Calculated properties

## MnCo2Ni (P4mm)
PBE results
E_f: 0.05 eV per atom

## Al2S3 (No. 167), (0001) in-plane biaxial strain of +1.5%
PBE results
remark: without LO-TO splitting
highest Γ-point phonon frequency: 384 cm^-1

## ZrSnS4 (P-4m2)
PBEsol results
E_f: -0.82 eV per atom

## CuAu-type InGaAs2, P = 1.5 GPa
HSE06 results
computed band gap: 0.80 eV
measured: Ga0.5In0.5As (alloy, F-43m) at ambient pressure: band gap 0.81 eV

## Sn3ZnO4 (Pmm2), +3% biaxial strain in the (001) plane, other dimensions held
PBE+D3(BJ) results
elastic strain energy: 13.49 meV atom⁻¹
avg. in-plane stress (+ = tension): 4.251 GPa

## Au4Li12SO11 (No. 38), uniaxially strained by +1.5% along [010]
PET-MAD-S 1.6 (machine-learned potential) results
atomic volume: 11.3 Å^3/atom

## ZnPbSe2 (No. 160)
GLLB-SC results
computed smallest valence-to-conduction band gap at the same k-point: 2.165 eV

## WN (No. 194)
PBEsol results
remark: without LO-TO splitting
highest Γ-point phonon frequency: 628 cm^-1

## Zn2VAs2O9 (I4cm)
PBE+U results
E_f: -1.88 eV per atom

## ThGeSe (No. 139)
AM05 results
remark: doubtful
mean density of states in a window of roughly ±0.2 eV centred on E_F: 0.204 states/eV per atom

## AuCa6SiN2 (No. 225)
SCAN results
E_f: -0.86 eV per atom

## ZrAgS2 (No. 160)
LDA results
mean density of states in a window of roughly ±0.2 eV centred on E_F: 0.371 states/eV per atom
average Fermi velocity: 4.955 10⁵ m/s